DFT results

TaBa₂O₄ (I4/mmm, no. 139), [001] axis strained uniaxially by -1.6% by HSE12s -> density of states within about 0.2 eV of the Fermi level 0.246 states/eV per atom, energy relative to the unstrained cell 2.405 meV/atom, uniaxial stress, positive in tension -2.768 GPa
Ge₃Sn₄C₃ (R3m, no. 160), at a pressure of 2.5 GPa by BEEF-vdW -> density of states within about 0.2 eV of the Fermi level 0.304 states/eV per atom
NbAu4 (I4/mmm) by rMS-RPBEl -> density of states within about 0.2 eV of the Fermi level 0.476 states/eV per atom
AgAuPd₆ (P4/mmm, no. 123), in the Pd₆AuCu lattice by HISS+SOC (remark: doubtful) -> density of states within about 0.2 eV of the Fermi level 0.686 states/eV per atom
AlPbSb (P-3m1) by DFT-LDA -> density of states within about 0.2 eV of the Fermi level 0.168 states/eV per atom
Ga₅Hf₃ (Pmmm, no. 47) by DFT (PBEsol) -> density of states within about 0.2 eV of the Fermi level 0.472 states/eV per atom
NbNi3 (Pmmn) by AM05 -> density of states within about 0.2 eV of the Fermi level 0.651 states/eV per atom
Fe₂Y₃B₂N₃ (I4/mmm, no. 139), non-spin-polarized by MS1 -> density of states within about 0.2 eV of the Fermi level 0.409 states/eV per atom